formula, system, theory, remark, centre energy of the second-lowest minority-spin Mo d band in the conduction band relative to Ev [eV], E_bottom of the second-lowest minority-spin Mo d level in the CB measured from the VBM [eV], top of the second-lowest minority-spin Mo d level in the conduction band above the valence band edge [eV], occupation of the second-lowest minority-spin Mo d level in the CB [%], share of the second-lowest minority-spin Mo d level in the conduction band residing on Mo [%]
heavily Mo-doped ZnO (P6₃mc) at a doping level of 5.9×10²⁰ cm⁻³ (1.39% of Zn replaced), "periodic impurity array (q = 0), undoped r2SCAN latt. params., site sym. 3m, w/o SOC", r2SCAN meta-GGA, not checked against measurements, 3.81, 3.62, 3.94, 0.0, 48